{"compound": "first transition state in the aqueous cleavage of the Si-H bond of Si(SiH3)(OH)2-H (a cluster model of silicon) by HF with H3O⁺", "system": "3 further explicit waters, etchant at 1 mol/L, its parts already together, associative path; at this point: Si-F forms and 3 H transfers", "method": "B3LYP-D4/C-PCM", "d(Si–H) for the bond to the leaving group [Å]": 1.473, "abs(ν_imag) [cm⁻¹]": 163, "length of the partially formed Si-F bond [Å]": 2.238, "∠(forming bond, bond to LG) [deg]": 80}
{"compound": "initially clean monoclinic HfO2(-111) with 3.1 S per nm² substituted for O", "system": "recoil ejection of S from the surface, outward normal impulse on an outermost sulfur atom bound to the surface via 2 hafnium neighbors, recoil energy 7.964 eV, one trajectory in a 1.31 nm² simulation cell at 0 K", "method": "r2SCAN molecular dynamics", "out-of-plane kinetic energy of the sulfur atom at 7.99 fs [eV]": 6.69, "out-of-plane kinetic energy of the sulfur atom at 17.16 fs [eV]": 4.56, "out-of-plane kinetic energy of the sulfur atom at 26.46 fs [eV]": 3.00, "out-of-plane kinetic energy of the sulfur atom at 40.28 fs [eV]": 1.94, "out-of-plane kinetic energy of the sulfur atom at 56.77 fs [eV]": 1.39, "out-of-plane kinetic energy of the sulfur atom at 74.75 fs [eV]": 1.04}
{"compound": "unsupported (111) nanosheet comprising 6 cationic layers of orthorhombic Pca21-Hf0.5Zr0.5O2", "system": "c-axis polar, Hf and Zr planes alternating, (1×2) cell, 2 OH⁻ adsorbed at the positive polar face and 2 H⁺ at the negative polar face, 2 La substituted for Hf and 1 O vacancy in each 91 Å² cell, dopants in the first cation layer of the negative polar face", "method": "one-shot HSE06 on r2SCAN+rVV10 orbitals and geometries", "remark": "not checked against measurements; includes a lasting rearrangement of the host", "La dopant formation energy with hexagonal La2O3 as source and monoclinic HfO2 as sink [eV per La]": -1.121}
{"compound": "cyclo[C(O)CCH2CHCHCCHCH]* + O* → cyclo[C(O)CCHCHCHCCHCH]* + OH* on Rh(100)", "method": "optB88-vdW//rev-vdW-DF2", "remark": "not checked against measurements", "reaction energy E_rxn, non-interacting separate adsorbates [eV]": -0.06}
{"compound": "amorphous phase of In-Ga-Zn-O with 10:1:1 cation stoichiometry", "system": "O atom (bonded to 3 In and 1 Zn; 3.17 Å from the defect) at interstitial H (charge -1; as a hydroxyl; nearest metals In at 2.3 Å, Zn at 2.4 Å, In at 2.5 Å, In at 2.7 Å and In at 2.9 Å)", "method": "HSE06 on r2SCAN geometries", "remark": "such values missed their lab check; a learned potential made the glass; it may ionize in a larger cell; metals trap two of the electrons, and in HSE06 such forms are almost never as stable as charge +1; includes a lasting rearrangement of the glass", "¹⁷O quadrupolar coupling constant C_Q [MHz]": 3.45}
{"compound": "splitting of surface-bound SiHBr2 into surface-bound SiBr2 and one hydrogen adatom on the molybdenum/silicon-terminated (110) face of tetragonal MoSi2", "method": "rev-vdW-DF2", "Si-H separation at the saddle point for the dissociating bond [Å]": 2.10, "rigid-slab imaginary frequency at the first-order saddle point, given as a positive number [cm⁻¹]": 878, "net QTAIM charge on the adsorbate in the transition state [e]": -0.93, "ZPE(TS) − ZPE(reactant state) [eV]": -0.08}
{"compound": "uncovered (111) face of iridium", "system": "Cl atom (bonded to W, and to Ir of the surface; Cl-W 2.40 Å, Cl-surface Ir 2.40 Å; one of 2 alike) of intact adsorbed WCl5, surface coverage 0.98 nm⁻²", "method": "RPBE ΔSCF on r2SCAN+rVV10 geometries", "remark": "not checked against measurements", "Cl 2p3/2 binding energy shift relative to Cl bonded to H in gas-phase HCl (work function of the adsorbate-free surface added) [eV]": -3.45}
{"compound": "Al vacancy close to the Al0.25Ga0.75N(0001)/Al2O3 interface", "system": "3.4 Å into the Al0.25Ga0.75N from interface 1, the Ga face, (0001), of Al0.25Ga0.75N against Al2O3, at a site bonded to 4 N, Fermi level at the VBM of Al0.25Ga0.75N, against fcc Al", "method": "HISS", "remark": "one site in one model; a hybrid's energy for a metal is a doubtful reference; not checked against measurements", "defect formation energy in charge state 0 [eV]": 9.69, "defect formation energy in charge state -1 [eV]": 11.53, "defect formation energy in charge state -2 [eV]": 13.90, "defect formation energy in charge state -3 [eV]": 16.90}
{"compound": "normally bonded Si-N pair near the polar-face 4H-SiC/nitrided SiO2 interface", "system": "0.3 Å into the amorphous SiO2 from interface 1, the Si face, (0001), of 4H-SiC against nitrided SiO2, total charge 0, reaction: Si-N + HF → Si-F + H-N", "method": "RPBE + transition-state theory with a kT/h prefactor", "remark": "one path at one site in one model; an end point may not be fully relaxed; more than one step, with one saddle converged; not checked against measurements", "log10 of the ZPE-corrected reverse rate constant in s⁻¹ at 125 °C": 4.8, "log10 of the ZPE-corrected reverse rate constant in s⁻¹ at 400 °C": 8.4}
{"compound": "amorphous ternary oxide containing indium and gallium in a mole ratio of 2 to 1", "system": "O atom (bonded to 2 In and 1 Ga; 3.40 Å from the defect) at an O vacancy holding two H (charge +2; as one H on metal and a hydroxyl; the missing O was bonded to 4 In; nearest metals In at 2.1 Å, In at 2.2 Å, In at 2.5 Å, In at 2.6 Å and Ga at 3.6 Å)", "method": "r²SCAN", "remark": "not checked against measurements; a learned potential made the glass; without the cell's charged background, about 0.2 eV higher per unit of positive charge; with the core hole its sign may differ", "O 1s XPS binding energy shift (initial-state approximation) referenced to the mean of all O sites in the defect-free film [eV]": 0.05, "initial-state oxygen 1s core-electron binding energy minus that of the same atom without the defect [eV]": 0.07}
{"compound": "amorphous In-Ga-Zn oxide (In:Ga:Zn = 1:4:1)", "system": "O atom (bonded to 2 Ga and 1 Zn; 3.21 Å from the defect) at interstitial H (charge +1; as a hydroxyl; nearest metals Ga at 2.3 Å, In at 2.8 Å, Ga at 3.0 Å, Zn at 3.1 Å and Ga at 3.2 Å)", "method": "LAK on r2SCAN geometries", "remark": "such values missed their lab check; a learned potential made the glass; includes a lasting rearrangement of the glass", "¹⁷O quadrupolar coupling constant C_Q [MHz]": 5.55}
{"compound": "bixbyite In2O3", "space_group": "Ia-3", "system": "Ga on In's site next to N on O's site, charge +2, C1 symmetry, local vibrational mode: the highest of 2, mainly a stretch of O-N", "method": "HSE06 at r2SCAN's lattice", "remark": "its lab check passed, but had no case like this", "ν_harm [cm⁻¹]": 1144}
{"compound": "antiferrodistortive strontium titanium oxide", "system": "Ni-for-Ti substitution (Ni_Ti), charge 0, atom: O with 1 Ni at 1.91 Å, 1 Ti at 1.97 Å and 4 Sr at 2.67 to 2.77 Å, 1.9 Å from the defect", "method": "r2SCAN ΔSCF", "remark": "such values missed their lab check", "O 1s binding energy shift with respect to the corresponding site in the pristine bulk [eV]": -0.02, "O 1s XPS chemical shift vs. the mean of all oxygen sites in the defect-free crystal [eV]": -0.03, "O 1s initial-state CLS vs. the equivalent site in defect-free bulk [eV]": 0.30, "final-state term of the O 1s CLS (referenced to the equivalent site in the defect-free bulk) [eV]": -0.32}
{"compound": "a-HfO2/a-SiO2 between TiN(001) electrodes with 1.7 extra O atoms per nm²", "system": "O atom (bonded to 2 Si at 1.61 to 1.65 Å with an angle of 144°; 2.7 Å from the defect's centre; 4.7 Å into the amorphous SiO2 from the electrode's outer plane) at N on O's site (2.1 Å into the amorphous SiO2 from the electrode's outer plane) in a stack", "method": "LAK ΔSCF on r2SCAN geometries", "remark": "atoms' shifts narrowly missed their lab check; one small model of the interface; the stack has a lower, rebuilt form; the shift's zero is unsure by a few tenths of an eV; includes this model's interface dipole", "O 1s XPS chemical shift from the mean binding energy 3–5.5 Å from the metal electrode in defect-free amorphous HfO2 [eV]": 0.82}
{"compound": "reactant complex of the gas-phase oxidative addition RhCp + PH3 → RhH(PH2)Cp", "system": "2S+1 = 3", "method": "ωB97X-D3(BJ)", "S_rel (298 K, 1 bar, separated reactants as zero) [J/(mol K)]": -133.4, "Hirshfeld charge of the first reactant fragment [e]": -0.08, "net spin population on the first reactant fragment": 1.89}
{"compound": "gaseous Ta(O)Me", "system": "name: methyloxotantalum", "method": "B2GP-PLYP-D3(BJ)//ωB97X-D3(BJ)", "remark": "not checked against measurements; lacks much of the ion's spin-orbit lowering", "adiabatic electron affinity [eV]": 1.22}
{"compound": "gaseous SnF4(PH3)", "system": "name: tetrafluoro(phosphine)tin", "method": "binary-encounter-Bethe (BEB) theory on G0W0 levels//ωB97X-D3(BJ)", "remark": "not checked against measurements", "Maxwellian-averaged ionization rate coefficient at an electron temperature of 2 eV [m³/s]": 5.9e-17, "Maxwellian-averaged ionization rate coefficient at an electron temperature of 3 eV [m³/s]": 8.4e-16, "Maxwellian-averaged ionization rate coefficient at an electron temperature of 5 eV [m³/s]": 8.4e-15, "Maxwellian-averaged ionization rate coefficient at an electron temperature of 10 eV [m³/s]": 6e-14}
{"compound": "amorphous In-Ga-Zn oxide (In:Ga:Zn = 2:1:2)", "system": "O atom (bonded to 1 In and 2 Zn; 3.06 Å from the defect) at an O vacancy (charge +2; the missing O was bonded to 2 In and 1 Zn; nearest metals In at 2.3 Å, Zn at 2.6 Å, Zn at 2.8 Å, In at 2.9 Å and Zn at 3.2 Å)", "method": "r²SCAN", "remark": "such values missed their lab check; a learned potential made the glass", "¹⁷O quadrupolar coupling constant C_Q [MHz]": 5.24, "asymmetry parameter η of the electric field gradient tensor": 0.15}
{"compound": "Al substituting for Si at the coincidence interface of tetragonal MoSi2(110) with β-Si3N4(0001)", "system": "one solute atom per 0.53 nm², matched at 3:1 surface cells, rotated by 29.9°, Si3N4 strained by 3.1% and 2.8%", "method": "GGA-PBEsol", "remark": "the same calculation in r2SCAN missed its lab check; an idealized interface, with no sites tried inside the Si3N4; the fracture surfaces are metastable; holds only for this coverage, as the guest rebuilds the face; includes a transfer of charge that parted faces wouldn't have", "free-surface minus interface segregation energy per solute atom (Rice-Wang, negative = embrittling), with the solute on the Si3N4 fracture surface [eV]": -0.64}
{"compound": "transition state of the gas-phase oxygen transfer Cu(hfac) + N2O → CuO(hfac) + N2", "system": "triplet path, step 2 of 2; hfac: hexafluoroacetylacetonate", "method": "ωB97X-D3(BJ)", "imaginary-mode wavenumber (magnitude) [cm⁻¹]": 612, "Cu–N distance for the extra bond between the two reactants [Å]": 2.46, "bond order (Mayer) of the additional Cu···N bonding interaction between the reactants": 0.16, "Hirshfeld charge of the first reactant fragment [e]": 0.36, "net spin population on the first reactant fragment": 0.88}
{"compound": "the aqueous conversion of [Pd(C3H2O4)2]²⁻ (square planar, singlet, ligand bound by 4 carboxyl O) to [Pd(C3H2O4)2(H2O)]²⁻ (square planar, singlet, ligand bound by 3 carboxyl O)", "system": "balanced by liquid water; ligand, in any protonation state: malonate", "method": "r2SCAN-D4/SMD//B3LYP-D4 with no outer waters", "remark": "not checked against measurements", "Gibbs energy change under standard-state conditions at 25 °C [kJ/mol]": 31.3}
{"compound": "hydroxylated α-cristobalite SiO2(101) (4.9 OH/nm², single silanols)", "system": "etch step (*NH)SiF(CH3)2 + H2O(g) → *NH2 + SiF(CH3)2(OH)(g) (H2O breaking the last Si-N back bond), in-plane cell area of 1.63 nm²", "method": "r2SCAN+rVV10", "length of the newly formed N–H bond in the product [Å]": 1.01}
{"compound": "amorphous phase of In-Ga-Zn-O with 4:2:3 cation stoichiometry", "system": "Zn atom (bonded to 5 O; 3.48 Å from the defect) at an O vacancy (charge 0; the missing O was bonded to 1 In, 1 Ga and 1 Zn; nearest metals Ga at 1.7 Å, Zn at 1.9 Å, In at 2.4 Å, Zn at 3.0 Å and Zn at 3.5 Å)", "method": "HSE06 on r2SCAN geometries", "remark": "such values missed their lab check; a learned potential made the glass; the sign means little, as η is near 1", "⁶⁷Zn C_Q [MHz]": -7.3}
{"compound": "intermediate in the aqueous cleavage of the Si-F bond of Si(OH)3-F by acid hydrolysis with H3O⁺", "system": "4 further explicit waters, etchant at 1 mol/L, associative path; at this point: adduct", "method": "B3LYP-D4/C-PCM", "d(Si–F) for the bond to the leaving group [Å]": 1.699}